DFT results

Crystal & Symmetry & Theory & Bulk modulus K [GPa] \\
\hline
tetragonal Al2GaBAs4 & P-42m & PBE & 75 \\
orthorhombic FePdNi & Imm2 & EAM (force field) & 156 \\
monoclinic ordered PdGe0.5Si0.5 & P21 & PET-MAD-S 1.6 (machine-learned potential) & 68 \\
BiSb3Se2Te4 & R3m & MACE-MPA-0+D3(BJ) (machine-learned potential) & 32 \\
Hf2ZrC2N & P2/m & PET-OMat-S (machine-learned potential) & 236 \\
Cs3KCl2I2 & I4/mmm & PBEsol & 12 \\
monoclinic Sc2AlBP4 & Cm & r²SCAN & 83 \\
monoclinic In2Ga4PSb5 & Pm & SevenNet-l3i5 (machine-learned potential) & 37 \\
monoclinic SnGeSb4Te8 & Cm & MACE-MPA-0+D3(BJ) (machine-learned potential) & 41 \\
hexagonal HfZr3Nb4N8 & P-6m2 & PET-MAD-S 1.6 (machine-learned potential) & 243 \\
orthorhombic IrCo2Ag & Pmmm & SevenNet-l3i5 (machine-learned potential) & 164 \\
monoclinic Al4GeO8 & C2/m & MACE-MPA-0 (machine-learned potential) & 169 \\
orthorhombic Al3AsPSb & C2221 & PET-OMat-S (machine-learned potential) & 64 \\
monoclinic Al2InGaP4 & Pm & PET-MAD-S 1.6 (machine-learned potential) & 76 \\
Cd2Zn2SeS3 & Fmm2 & PBEsol & 66 \\
orthorhombic TiPtSi2 & Pmn21 & PET-MAD-S 1.6 (machine-learned potential) & 148 \\